Calculated properties

formula, symmetry, case, method, remark, E_vac − E_CBM [eV], measured
C, Fd-3m, "(111) surface, 14.4 Å film, hydrogen-capped", HSE06@PBE, -, 0.71, -
magnesium metagermanate (MgGeO3), No. 12, "(100) slab, 5.3 Å thin film", DFT-PBEsol, -, 4.64, -
GeSi5, Imm2, "(010) surface, 17.4 Å film, hydrogen-capped", DFT-PBEsol, -, 3.80, -
ReVSeS3, -, two-dimensional crystal, DFT-PBE, doubtful, 4.17, -
SiHfO4, No. 125, "(100) slab, 10.1 Å thin film", DFT-PBE, -, 3.33, -
RhTaO4, I41md, "(110) surface, 9.5 Å film", DFT-PBEsol, -, 6.10, -
ordered In0.5Ga0.5Se, No. 164, "two-dimensional crystal, number of layers: 1", DFT (LDA), doubtful, 4.82, -
Si2CGe, No. 31, "(100) slab, 6.9 Å thin film", DFT (LDA), -, 4.69, -
HgSbSe3, -, two-dimensional crystal, DFT-PBE, -, 4.88, -
Cd2SiO4, Pbam, "(010) surface, 14.6 Å film", HSE06+D4, -, 4.07, -
ordered Cd0.5Zn0.5O, No. 156, "(11-20) slab, 6.9 Å thin film", PBE+D4, -, 4.89, -
ordered NaCl0.6Br0.4, No. 12, "(100) slab, 4.5 Å thin film", DFT-PBEsol, -, 1.88, -
Cs2PtCl3I3, R3m, "(11-20) surface, 4.0 Å film", DFT-PBE, -, 4.30, -
sanmartinite (zinc tungstate), -, "(001) slab, 5.0 Å thin film", DFT-HSE06, -, 3.57, -
Li2ReCl6, R-3, "sheet, 1 layer", HSE06@PBE, -, 4.59, -
ordered In0.25Ga0.75As, No. 8, "(010) slab, 8.3 Å thin film", DFT-PBE, -, 3.92, -
In2GaS3, -, sheet, SCAN, doubtful, 4.41, -
ordered GaP0.5As0.5, No. 31, "(100) slab, 3.9 Å thin film", HSE06@PBE, -, 3.43, -
TlAuI4, No. 14, "two-dimensional crystal, number of layers: 1", DFT (LDA), -, 5.32, -
Li3Cl2I, I4/mmm, "(110) surface, 8.2 Å film", PBE0@PBE, -, 1.01, -
beta-NaFeO2-type lithium indium diselenide, -, "(010) slab, 12.6 Å thin film", DFT-PBEsol, -, 4.22, -
lithium iodide (LiI), -, "(110)-cut slab, around 11 angstroms thick, outermost iodine swapped out for bromine", DFT-PBEsol, -, 2.04, -
Al2InPAs2, No. 44, "(100) slab, 8.2 Å thin film", DFT-PBE, -, 4.07, -
Zn2MgO3, No. 44, "(010) slab, 19.4 Å thin film", DFT-PBEsol, -, 4.72, -
Ta2O5, Pmmn, "(010) surface, 6.5 Å film", DFT-PBEsol, -, 3.77, Ta2O5 (phase not stated): electron affinity 3.2 eV
1T-hafnium disulfide, -, "two-dimensional crystal, thickness of 2 layers", DFT (LDA), -, 5.61, -
antimony selenide (Sb2Se3), No. 62, "two-dimensional crystal, number of layers: 1", rSCAN, -, 4.36, Sb2Se3 (Pnma): electron affinity 4.15 eV
ordered Ge0.5Sn0.5I2, -, two-dimensional crystal, DFT (LDA), -, 4.32, -
vacancy-ordered double perovskite potassium hexabromoplatinate(IV), -, "(111) slab, 5.8 Å thin film", HSE06@PBE, -, 4.47, -
InScO3, C2/m, "(001) surface, 13.1 Å film", BLYP, -, 3.48, -
ordered Ge0.5Si0.5O2, No. 31, "(100) slab, 8.4 Å thin film", LAK, -, 5.46, -
Co2SbAsS2, No. 4, "(001) slab, 17.2 Å thin film", PW91, -, 4.56, -